First-principles data

[SCAN] CaTiNiAs2 (space group I-4m2) (remark: doubtful: it includes the strain energy of another functional's geometry): E_form = -0.92 eV atom⁻¹
[vdW-DF-cx] anti-Ruddlesden–Popper Ca4Bi2O: E_form = -1.71 eV atom⁻¹
[r²SCAN] orthorhombic Hg3 Se1 Te5 Zn3 (space group Pmm2): E_form = -0.39 eV atom⁻¹
[LDA] monoclinic Li3 Na1 Se6 Zr2 (space group C2) (remark: doubtful: it includes the strain energy of another functional's geometry): E_form = -1.33 eV atom⁻¹
[PBEsol+D3(BJ)] monoclinic Al3 Cd3 O2 S1 Sb3 (space group Cm) (remark: doubtful: it includes the strain energy of another functional's geometry): E_form = -0.55 eV atom⁻¹
[HSE] tetragonal As2 Ba1 Ru1 Ti1 (space group I-4m2) (remark: doubtful: it includes the strain energy of another functional's geometry): E_form = -0.99 eV atom⁻¹
[MACE-MPA-0 (machine-learned potential)] tetragonal Li2 Se4 Sn1 Sr1 (space group I-42m): E_form = -1.15 eV atom⁻¹
[GGA-PBEsol] rhombohedral Bi2 Ga7 P3 Sb2 (space group R3m): E_form = -0.09 eV atom⁻¹